DFT results

rock-salt TaC (external pressure of 8 GPa) was studied in LDA, where its density of states within about 0.2 eV of the Fermi level equals 0.301 states/eV per atom and its mean Fermi velocity equals 9.819 10⁵ m/s.
Hf3MoN4 (space group P-6m2) (at the lattice parameters of Hf3ZrN4) was studied in PBEsol, where its density of states within about 0.2 eV of the Fermi level equals 0.581 states/eV per atom.
Within r²SCAN, Nb2C (space group P-3m1) is found to have a density of states within about 0.2 eV of the Fermi level of 0.332 states/eV per atom, a Drude plasma energy (mean over directions) of 3.105 eV, a Drude plasma energy (in the basal plane) of 3.006 eV, a Drude plasma energy (along c) of 3.295 eV, a resistivity times mean free path, ρλ (mean over directions) of 25.58 10⁻¹⁶ Ω m² and a resistivity times mean free path, ρλ (in the basal plane) of 27.12 10⁻¹⁶ Ω m².
Within PW91, NaTl-type LiZn is found to have a density of states within about 0.2 eV of the Fermi level of 0.316 states/eV per atom and a mean Fermi velocity of 9.903 10⁵ m/s.
RbSe2 (space group I4/mmm) was studied in PBE+D3, where its density of states within about 0.2 eV of the Fermi level equals 1.224 states/eV per atom and its mean Fermi velocity equals 2.306 10⁵ m/s.
Within PBE, SrSi2 (space group P6/mmm) is found to have a density of states within about 0.2 eV of the Fermi level of 0.602 states/eV per atom, a mean Fermi velocity of 6.023 10⁵ m/s, an elastic constant C11 of 43.77 GPa, an elastic constant C12 of 82.52 GPa, an elastic constant C13 of 29.88 GPa and an elastic constant C33 of 86.35 GPa.
Within PBEsol, alpha-Sc ([0001] axis strained uniaxially by -3%) is found to have a density of states within about 0.2 eV of the Fermi level of 1.787 states/eV per atom, a mean Fermi velocity of 2.658 10⁵ m/s, a Drude plasma energy (mean over directions) of 4.153 eV, a Drude plasma energy (in the basal plane) of 3.390 eV, a Drude plasma energy (along c) of 5.362 eV and a resistivity times mean free path, ρλ (mean over directions) of 8.504 10⁻¹⁶ Ω m².
Within r2SCAN+rVV10, ZrTa2C3 (space group P-3m1) is found to have a density of states within about 0.2 eV of the Fermi level of 0.270 states/eV per atom.
Within PW91, BiScInN3 (space group I4mm) is found to have a density of states within about 0.2 eV of the Fermi level of 0.113 states/eV per atom.
β1-Ni3Si was studied in PBEsol (remark: doubtful), where its density of states within about 0.2 eV of the Fermi level equals 0.457 states/eV per atom.
ZrMo (space group Pm-3m) was studied in PBEsol, where its density of states within about 0.2 eV of the Fermi level equals 1.659 states/eV per atom, its mean Fermi velocity equals 4.656 10⁵ m/s, its Drude plasma energy (mean over directions) equals 8.666 eV and its resistivity times mean free path, ρλ (mean over directions) equals 3.896 10⁻¹⁶ Ω m².
TaNbMo (space group I4mm) was studied in PBE, where its density of states within about 0.2 eV of the Fermi level equals 0.938 states/eV per atom, its mean Fermi velocity equals 4.976 10⁵ m/s, its Drude plasma energy (mean over directions) equals 6.882 eV, its Drude plasma energy (in the basal plane) equals 7.405 eV, its Drude plasma energy (along c) equals 5.694 eV and its resistivity times mean free path, ρλ (mean over directions) equals 6.749 10⁻¹⁶ Ω m².